Calculated properties

crystal	symmetry	case	functional	remark	result
niobium mononitride	P6̄m2	Ti at an interstitial site	r2SCAN	-	partial charge on titanium from Bader analysis 1.22 e; magnetic moment on the Ti atom 0 μ_B; trace of the relaxation volume tensor 26.0 Å³; closest Ti-N contact 1.91 Å; closest Ti-Nb contact 2.24 Å
W(110)-(2×1)-O (θ = 1/2, 3-fold hollow sites)	-	Ti atom (in C6H18N3Ti; bonded to 3 N, and to 2 O of the surface) of the adsorbed product of the step Ti(NMe2)4 → Ti(NMe2)3* + NMe2*, adsorbate coverage of 0.88 per nm²	r2SCAN on r2SCAN+rVV10 geometries	the product may have lower forms	Bader effective charge of titanium in the ground state 2.04 e; Q_Bader of Ti (final state, incl. core-hole charge) 1.68 e; Bader electron gain ΔN of the adsorbate in response to core ionization (overestimates the transferred charge) 1.05
bare Mo(110)	-	Ti atom (in C4H12N2Ti; bonded to 2 N, and to 2 Mo of the surface) of the adsorbed product of the step Ti(NMe2)3* → Ti(NMe2)2* + NMe2* (earlier: Ti(NMe2)4 dissociates at its bond to NMe2), coverage 0.89 per nm²	r2SCAN on r2SCAN+rVV10 geometries	the product may have lower forms	Bader effective charge of titanium in the ground state 1.42 e; Q_Bader of Ti (final state, incl. core-hole charge) 1.03 e; ground-state μ_spin(Ti) 0.00 μ_B; spin moment on the titanium atom in the core-hole final state 1.98 μ_B; Bader electron gain ΔN of the adsorbate in response to core ionization (overestimates the transferred charge) 1.28
pristine TiN(100)	-	surface Ti atom (bonded to 5 N, and to O of the adsorbate; 0.3 Å above the adsorbate-free surface's top heavy atom) beside intact adsorbed MoOCl4, adsorbate coverage of 0.86 per nm²	r2SCAN on r2SCAN+rVV10 geometries	partly dissociated, with a bond stretched by over 18%; may be in another magnetic state	Bader effective charge of titanium in the ground state 2.00 e; ground-state μ_spin(Ti) 0.00 μ_B